Computed values

Compound; Space group; Case; Theory; Remark; Result; measured
Pb2O3; Cmcm; -; PBE+D3; -; hole mass (harmonic mean over directions) 1.255 m_e; -
CsP4F13; I-4; -; r2SCAN; -; hole mass (harmonic mean over directions) 3.350 m_e; -
Sb2Te3; Pnma; -; LDA; -; hole mass (harmonic mean over directions) 1.264 m_e; Sb2Te3 (trigonal, R-3m): hole mass = 0.34 m_e (density-of-states)
YZnGaO4; R3m; -0.8% biaxial strain in the (10-10) plane; PBE; doubtful; hole mass (harmonic mean over directions) 1.649 m_e; -
chalcopyrite MgSiN2; -; uniaxial strain ε = -0.5% along [001]; SCAN; doubtful: the differences between the cells may be largely numerical noise or rounding; hole mass (harmonic mean over directions) 1.443 m_e; -
W2SSeTe2; P3m1; (0001) biaxial strain, ε = -3%; rev-vdW-DF2; -; "hole mass (harmonic mean over directions) 1.400 m_e; energy relative to the unstrained cell 26.91 meV/atom; mean in-plane stress, positive in tension -6.753 GPa"; -
Zr2SrBaO6; P4/mmm; (001) biaxial strain, ε = +3.6%; GLLB-SC; doubtful; hole mass (harmonic mean over directions) 1.354 m_e; -
SrBaF4; P4/mmm; -; PBEsol+SOC; doubtful; hole mass (harmonic mean over directions) 3.371 m_e; -
Ba2SrHf3O9; P4/mmm; -; PBEsol; doubtful; hole mass (harmonic mean over directions) 1.262 m_e; -
TaCu2TlS4; Ama2; -; PBEsol; -; hole mass (harmonic mean over directions) 1.053 m_e; -
Ge2N2O; Cc; -0.5% uniaxial strain along [010]; WC; -; hole mass (harmonic mean over directions) 1.984 m_e; -
AlIn2N3; Cmc2_1; (100) biaxial strain, ε = +1.5%; PBEsol+D3; -; "hole mass (harmonic mean over directions) 0.253 m_e; energy relative to the unstrained cell 5.346 meV/atom; mean in-plane stress, positive in tension 4.174 GPa"; -
ScIn2AlO6; R3; +1% uniaxial strain along [0001]; PBE; doubtful; hole mass (harmonic mean over directions) 2.251 m_e; -
Zn3SeTe2; I-4m2; -; PBE; -; hole mass (harmonic mean over directions) 0.197 m_e; -
GeSc2TiO6; R3; -; PBEsol; doubtful; hole mass (harmonic mean over directions) 5.358 m_e; -
AlIn3PAs3; Pm; at 6 GPa; LAK; -; hole mass (harmonic mean over directions) 0.218 m_e; -
InGa4P3As2; Cm; -; PBEsol; -; hole mass (harmonic mean over directions) 0.143 m_e; -
SnSiO4; C2; -1.2% biaxial strain in the (010) plane; PBEsol; -; hole mass (harmonic mean over directions) 2.207 m_e; -
ZrGeSi2O8; C2/m; (001) biaxial strain, ε = +0.8%; PBEsol; -; "hole mass (harmonic mean over directions) 1.498 m_e; energy relative to the unstrained cell 1.445 meV/atom; mean in-plane stress, positive in tension 3.164 GPa"; -
MoWTe4; P-6m2; +1.5% biaxial strain in (0001), no Poisson relaxation; optB88-vdW; -; "hole mass (harmonic mean over directions) 1.214 m_e; energy relative to the unstrained cell 5.604 meV/atom; mean in-plane stress, positive in tension 2.136 GPa"; -
RuLiN; P6_3mc; -; PBE; doubtful: the gap is so narrow that the bands may be inverted; hole mass (harmonic mean over directions) 0.611 m_e; -
ZrO2; I4_1/amd; at the lattice parameters of TiO2; LDA; doubtful; hole mass (harmonic mean over directions) 0.927 m_e; -
Cd6HgSeTe6; Cm; -; r2SCAN; -; hole mass (harmonic mean over directions) 0.174 m_e; -
NbTaSc2O8; P2; uniaxially strained by +2.4% along [100], zero transverse strain; PBEsol; doubtful; hole mass (harmonic mean over directions) 2.304 m_e; -
SnZrPb2O6; R3m; (0001) biaxial strain, ε = -0.8%; LDA; -; "hole mass (harmonic mean over directions) 0.804 m_e; energy relative to the unstrained cell 1.752 meV/atom; mean in-plane stress, positive in tension -2.300 GPa"; -
CdZnSSe; Pm; uniaxial strain ε = -1% along [010]; GLLB-SC; -; hole mass (harmonic mean over directions) 0.337 m_e; -
ScYBN3; Imm2; -; r2SCAN; doubtful; hole mass (harmonic mean over directions) 0.689 m_e; -
La2ScLuO6; Pm; -; vdW-DF-C09; doubtful; hole mass (harmonic mean over directions) 2.886 m_e; -
Ge3HfO8; Immm; uniaxial strain ε = -1.5% along [010]; PBEsol; -; "hole mass (harmonic mean over directions) 1.507 m_e; energy relative to the unstrained cell 2.677 meV/atom; uniaxial stress, positive in tension -5.247 GPa"; -
TaNbO5; Pmc21; -4.5% uniaxial strain along [100]; r2SCAN; -; hole mass (harmonic mean over directions) 1.584 m_e; -
AlYBN3; P3m1; -; r2SCAN; -; hole mass (harmonic mean over directions) 0.936 m_e; -
Sc3InAlN5; R3m; +1% biaxial strain in the (0001) plane; r2SCAN; -; "hole mass (harmonic mean over directions) 0.612 m_e; energy relative to the unstrained cell 3.306 meV/atom; mean in-plane stress, positive in tension 4.903 GPa"; -